DFT results

Q: What does r2SCAN+D3(BJ) give for Ti$_5$Zn$_2$Al(100) surface [I4/mmm] (5.9 Å film)?
A: The electronic DOS in a window of about ±0.2 eV centered on the Fermi energy is 1.318 states/eV per atom.

Q: What does r2SCAN meta-GGA give for the (001) surface of Fr5HF4 [I4/m] (6.1 Å film)?
A: The ionisation energy is 3.33 eV.